Calculated properties

GGA-PBE run on Hf3TaNb2C6 (P-3m1), -2.4% biaxial strain in the (11-20) plane finished: calculated bandgap = 0.00 eV